DFT results

With r2SCAN meta-GGA, we obtain for NaLiMgO2 [P3m1, #156] a nearest neighbours (Li–O) of 1.91 Å, a nearest neighbours (Mg–O) of 1.97 Å and a nearest neighbours (Na–O) of 2.41 Å.

Calculations on CoRuZnSn [F-43m, #216] with r2SCAN meta-GGA yield an electrons per atom (filled shells, Co 3d) of 8.0, a band centre from the Fermi level (filled shells, Co 3d) of -1.83 eV, an electrons per atom (filled shells, Ru 4d) of 7.9, a band centre from the Fermi level (filled shells, Ru 4d) of -2.17 eV, an electrons per atom (filled shells, Zn 3d) of 10 and a band centre from the Fermi level (filled shells, Zn 3d) of -7.41 eV.